First-principles data

Within DFT-LDA, SbS2 [#12] (-1.5% biaxial strain in the (001) plane) is found to have a hole effective mass (harmonic mean over directions) of 0.336 mₑ.